First-principles data

1. intermediate of the gas-phase ligand exchange NbCp(CO)4 + AlCl3 → NbCl(CO)4 + AlCpCl2, singlet state, old and new bonds both present: ωB97X-D3(BJ) length of the Nb–C bond that is cleaved in the reaction 2.72 angstrom, Mayer bond order for the niobium–carbon bond that undergoes cleavage in the reaction 0.51, length of the Al–Cl bond that is cleaved in the reaction 2.19 angstrom, Mayer bond order for the aluminum–chlorine bond that undergoes cleavage in the reaction 0.82, r(Nb–Cl) for the bond made in the reaction 2.61 angstrom, Mayer bond order of the Nb–Cl bond formed in the reaction 0.48